Calculated properties

Formula	Case	Method	Remark	¹¹⁵In nuclear quadrupole coupling constant (C_Q) [MHz]	EFG asymmetry parameter η
amorphous ternary oxide containing indium and zinc in a mole ratio of 5 to 1	In atom (bonded to 6 O; to 5 O without the defect; 2.87 Å from the defect) at interstitial H (charge -1; as a hydroxyl; nearest metals Zn at 2.5 Å, Zn at 2.7 Å, In at 2.8 Å, In at 2.8 Å and In at 2.9 Å)	r2SCAN	such values missed their lab check, which had only other elements; a learned potential made the glass; it may ionize in a larger cell; metals trap two of the electrons, and in HSE06 such forms are almost never as stable as charge +1	307	0.72